DFT results

formula & space group & case & functional & remark & result & expt. \\
\hline
GeSn(001) surface & Pmma, no. 51 & 6.3 Å slab, dangling bonds saturated with H & PBE+D3(BJ) & - & ionization potential 4.98 eV & - \\
As$_{4}$CuNi$_{3}$Sr$_{2}$ & C222, no. 21 & - & GGA-PBE & - & heat of formation -0.63 eV atom⁻¹ & - \\
MoSi$_{4}$W(110) surface & C2/m, no. 12 & 8.9 Å thick & GGA-PBEsol & - & DOS within ~0.2 eV of E$_{F}$ 0.468 states/eV per atom & - \\
rutile WO2 & P42/mnm & (110) surface, 14.0 Å film & GGA-PBEsol & - & average nearest-neighbor distance ⟨d$_{NN}$⟩ 1.952 angstrom; distance between the top and bottom atomic planes of the slab 13.74 angstrom; separation of the closest pair of atoms 1.844 angstrom & - \\
Hg3Li & P63/mmc & (0001) surface, 7.2 Å film & SevenNet-0 (machine-learned potential) & - & surface energy γ 0.16 J m-2 & - \\
HfS$_{6}$Sn$_{2}$ & C2/m, no. 12 & - & PET-OMAD-S+D3(BJ) (machine-learned potential) & - & lowest zone-center optical phonon frequency (negative if imaginary) 42.66 1/cm & - \\
CNbTi(11$\bar{2}$0) surface & P3m1, no. 156 & 4.6 Å thick & GGA-PBEsol & - & average nearest-neighbor distance ⟨d$_{NN}$⟩ 2.037 angstrom; distance between the top and bottom atomic planes of the slab 2.954 angstrom; separation of the closest pair of atoms 2.006 angstrom & - \\
HSi$_{3}$ & - & nanosheet & vdW-DF2 & - & E$_{vac}$ − E$_{CBM}$ 3.63 eV & - \\
CsCl-type RuSi(110) surface & - & 8.2 Å thick & r²SCAN & - & work function φ 4.92 eV & - \\
CuGa$_{2}$N$_{4}$Si & P$\bar{6}$m2, no. 187 & antimony atom occupying a silicon lattice site, 1/4 substitution & GGA-PBEsol & doubtful & energy of substitution 3.10 eV & - \\
α-cristobalite SiO2 & P41212 & (001) surface, 5.3 Å film & SevenNet-l3i5 (machine-learned potential) & - & surface energy γ 1.92 J m-2 & SiO2 (amorphous): mean surface energy = 0.26 J/m² (296 K, total surface energy, anhydrous, heat of solution) \\
Al$_{3}$InNSb$_{3}$ & R3m, no. 160 & - & MS2 & doubtful: it includes the strain energy of another functional's geometry & heat of formation -0.12 eV atom⁻¹ & - \\